Simulation summary

HfTi3O8 (Immm) | DFT-LDA | computed bandgap energy: 1.89 eV
NaCrSe2 (C2/m) | HSE06 hybrid DFT (remark: not the ground state) | computed bandgap energy: 1.34 eV
Zn2NBr, sheet, +2% biaxial strain in its plane | HSE06@PBE | computed bandgap energy: 1.77 eV
GeO6Si2 (C2), +1.5% biaxial strain in the (001) plane, other dimensions held | PBE0@PBE | computed bandgap energy: 7.20 eV
Al2Ga2N3P (Pm) | HSE06@PBE | computed bandgap energy: 1.23 eV
CdO2Sn (P4mm) | r²SCAN+D3(BJ) | computed bandgap energy: 0.62 eV
HfO2PbS (P4/mmm), at 6 GPa | DFT (PBEsol) | computed bandgap energy: 1.30 eV
CGe3Ru4 (R3), +1% uniaxial strain along [0001] | optB88-vdW (remark: doubtful: the gap is so narrow that the bands may be crossed or inverted) | computed bandgap energy: 0.08 eV
ordered Sn0.75Si0.25C (P-43m), +1% biaxial strain in the (001) plane | HSE06@PBE | computed bandgap energy: 2.25 eV
Sn2PbSi5 (Pm), +3.6% biaxial strain in the (001) plane | DFT (PBEsol) | computed bandgap energy: 0.00 eV
Al2P7Sc5 (C2/m), +2% biaxial strain in the (010) plane | vdW-DF-cx | computed bandgap energy: 0.00 eV
FeRu (R-3m) | LAK (remark: not the ground state) | computed bandgap energy: 0.00 eV
ordered Si0.5Sn0.5 (C2/c) | r2SCAN meta-GGA | computed bandgap energy: 0.41 eV
TiSiC2 (P63mc), +2% biaxial strain in the (0001) plane | HSE06 hybrid DFT | computed bandgap energy: 1.88 eV
cubic strontium fluoride, +0.8% biaxial strain in the (110) plane | HSE06@PBE | computed bandgap energy: 9.03 eV
Al2O6SrTi (R32), on the lattice of SrAl2ZrO6 | r2SCAN meta-GGA | computed bandgap energy: 2.16 eV
GaLiMo2O8 (P-1), -2.4% biaxial strain in the (010) plane | DFT (PBEsol) (remark: doubtful: two programs disagree under PBEsol) | computed bandgap energy: 3.12 eV
Ge2Sc2Se5 (P-3m1) | DFT-LDA | computed bandgap energy: 0.72 eV
BiGe2S5Sb (Cm) | DFT (PBE) (remark: doubtful) | computed bandgap energy: 0.23 eV
LaRuSi (P4/nmm) | r2SCAN meta-GGA | computed bandgap energy: 0.00 eV
Li2NbO6Ta (Fm-3m) | HSE06@PBE | computed bandgap energy: 3.78 eV
Cu2PdH2 (I4/mmm), on the lattice of Li2PdH2 | DFT (PBEsol) | computed bandgap energy: 0.00 eV
chlorargyrite (silver chloride), at 2 GPa | GW (G0W0@PBE) | computed bandgap energy: 2.16 eV [measured: AgCl (rock-salt, Fm-3m) at ambient pressure: band gap 3.2 eV (300 K, indirect)]
As2Br2MnV (Pm), +1.5% shear strain between [010] and [001] | DFT (PBEsol) | computed bandgap energy: 0.00 eV